Simulation summary

Q: What does B2GP-PLYP-D3(BJ)//ωB97X-D3(BJ) give for the gas-phase dissociative electron attachment e⁻ + Ge(allyl)Me3 → Ge(allyl)Me2 + CH3⁻ (remark: not checked against measurements)?
A: The thermochemical threshold Eth(0 K) is 3.42 eV.

Q: What does HSE06 ΔSCF on r²SCAN geometries give for a Ga atom (with a share of the trapped electrons; neighbours O at 1.86, 1.95 and 1.96 Å; nearest metal Zn at 2.80 Å; 3.11 Å from the defect) at an O vacancy holding one H (charge -1; as H on metal; the missing O was bonded to 2 Ga and 1 Zn; nearest metals Ga at 1.9 Å, Zn at 2.5 Å, Ga at 2.9 Å, Ga at 3.1 Å and In at 3.6 Å) in InGaZnO₄ with an amorphous structure (remark: not checked against measurements; a learned potential made the glass; metals trap two of the electrons, and in HSE06 such forms are almost never as stable as charge +1; includes a lasting rearrangement of the glass; without the cell's charged background, about 0.2 eV higher per unit of positive charge)?
A: The EB(Ga 2p) − ⟨EB(Ga 2p, defect-free film)⟩ is -0.48 eV.

Task: estimate the HSE06 (relaxed in HSE06) result for N on O's site in amorphous In-Ga-Zn oxide (In:Ga:Zn = 4:2:3) (at an O site originally bonded to Ga at 1.85 Å, In at 2.09 Å, In at 2.14 Å, Fermi level at the conduction band minimum, against ½N2 and ½O2) (remark: a learned potential made the glass; not checked against measurements, and a related check on crystals missed; one site in one model; includes a lasting rearrangement of the glass).
Answer: defect formation energy E^f[X^q] for q = -1 4.20 eV

Task: estimate the DD-r²SCAN result for Mn replacing Hf in monoclinic hafnium(IV) oxide (energetically preferred configuration in each charge state) (remark: not checked against measurements).
Answer: relaxation volume (charge state -2, electron reservoir at the VBM) 5.6 Å3 and ΔV_rel (q = -2, EF = EC) 3.1 Å3